We ran rev-vdW-DF2//r2SCAN+rVV10 on the reaction [C4H12NSi]* + Ru(dmbd)(CO)3 → [C4H12NSi]Ru(dmbd)(CO)2* + CO (Ru(dmbd)(CO)3 = tricarbonyl(2,3-dimethylbutadiene)ruthenium) at a full inhibitor layer of bis(dimethylamino)dimethylsilane (bound by SiMe2(NMe2)2 + H* → SiC4H12N* + C2H7N; 0.7 per nm²) on methylated amorphous SiO2 with 2.8 × 10¹⁴ Si-CH3/cm² and 1.4 × 10¹⁴ OH/cm² (SiOCH model) (1.45 nm² supercell) (remark: not checked against measurements; an unconfirmed saddle; one patch of a glass that a learned potential made; the slab may have a lower form) and found that its TS energy relative to separated reactants is 1.18 eV and its activation energy E_a referenced to the adsorbed state is 1.72 eV.
We ran LAK on r2SCAN geometries on an O atom (bonded to 1 In and 2 Ga; 3.56 Å from the defect) at interstitial H (charge -1; as H on metal; nearest metals Ga at 1.6 Å, Ga at 2.9 Å, Ga at 3.1 Å, In at 3.2 Å and In at 3.2 Å) in a-InGaZnO (In:Ga:Zn = 1:4:1) (remark: such values missed their lab check; a learned potential made the glass; usually not the lowest form at this charge; includes a lasting rearrangement of the glass) and found that its ¹⁷O QCC (C_Q) is 4.11 MHz.
We ran transition-state theory on rev-vdW-DF2//r2SCAN+rVV10 on bis(ethylcyclopentadienyl)ruthenium adsorbed on a full inhibitor layer of CF3COOH (bound by CF3COOH → C2O2F3* + ½ H2; 6.1 per nm²), less one molecule per cell, on bare Cu(111) (1.48 nm² cell) (remark: not checked against measurements; the adsorbed precursor is ionized, so this holds only at about one per cell; with estimated vibrations) and found that its Arrhenius parameter E_a of molecular desorption at 250 °C is 0.82 eV, its log10 of the rate coefficient for molecular desorption in s⁻¹ at 150 °C is 8.4, its log10 of the rate coefficient for molecular desorption in s⁻¹ at 250 °C is 10.3 and its log10 of the rate coefficient for molecular desorption in s⁻¹ at 350 °C is 11.6.
When the reaction La-O + H2O → La-OH + H-O of one molecule with one La-O bond in La2Si2O7 glass (mean from a sample of 3 typical bonds) is calculated with rev-vdW-DF2 on r2SCAN+rVV10 geometries (remark: the same calculation in r2SCAN+rVV10 missed its lab check on reaction energies; a learned potential made the glass; the search is unsure in glasses with a metal; many such bonds gave no path; at some sites the attacked bond doesn't fully break), the reaction energy relative to the gas-phase molecule and the pristine glass (negative = exothermic) is 0.00 eV.
We ran r2SCAN + T-matrix and Boltzmann transport on the point defect La_Ga in rhombohedral indium gallium zinc oxide [#160] (ordered supercell, charge state 0, 1E+20 defects/cc, isotropic average) (remark: this method missed its lab check; the real, disordered material conducts heat much less well) and found that its lattice thermal conductivity κ_L at room temperature in the mass-only approximation for defect scattering is 23.2 W/(m K) and its lattice thermal conductivity κ_L at room temperature including only the force-constant perturbation of the defect is 19.8 W/(m K).
When Pd5Al3 [Pbam] (r2SCAN structure, axes c < a < b) is calculated with LAK, the mean Fermi velocity v_F is 5.30 ×10⁵ m/s.
When tricarbonyl(cycloheptatriene)molybdenum adsorbed on AlN(0001) with 3/4 ML NH2 and 1/4 ML NH3 on the top-layer Al atoms (1.00 nm² supercell) is calculated with HSE06-D3(BJ)//r2SCAN+rVV10 (remark: not checked against measurements; the polar slab has an unscreened field), the non-dissociative adsorption energy (negative if bound) is -0.74 eV.
We ran rev-vdW-DF2 on the reaction CO2* → CO* + O* on Si-terminated TaSi2(10-12) (remark: this method missed its lab check) and found that its transition-state energy referenced to the vapor-phase reactant is -0.16 eV.
We ran ωB97M-V/SMD//B3LYP-D4 on the second transition state in the aqueous oxidation of the Si-H bond of SiHF2-H by peracetic acid (3 further explicit waters, etchant at 1 mol/L, multistep oxidation; at this point: H-O forms, Si-H breaks, O-O breaks and H transfer) and found that its Wiberg bond order between the central Si and the leaving H is 0.56, its q_IAO(central Si) is 1.54 e and its q_IAO(leaving H) is -0.18 e.
We ran scalar-relativistic LDA on an isolated neutral Ga–Xe atom pair (lowest-lying state found, unrestricted orbitals) (remark: unlike r2SCAN's) and found that its 2M_S at R = 0.7 Å is 1.
When the point defect Cu_i in zinc-blende SiGe (an ordered alloy, charge 0, spin 1/2, about Td symmetry, nucleus: Cu with 4 Si at 2.45 Å and 6 Ge at 2.80 to 2.81 Å, part of the defect and with the most spin) is calculated with HSE06 hybrid DFT (remark: probably depends on the cell's size), the Voronoi spin population of the atom is 0.130 electrons, the s-orbital spin population in the atom's PAW sphere is 0.064 electrons, the p-projected spin magnetization within the atom's PAW sphere is 0.003 electrons and the N_d↑ − N_d↓ in the atom's PAW sphere is -0.010 electrons.
When ZrNiAl-type RuHfP (r2SCAN-optimized geometry) is calculated with LAK, the ρλ along the a axis at constant λ is 32.6 ×10⁻¹⁶ Ω m², the ρ₀λ product along c (constant mean free path approximation) is 8.07 ×10⁻¹⁶ Ω m² and the ρλ product (constant mean free path, from the direction-averaged conductivity) is 16.2 ×10⁻¹⁶ Ω m².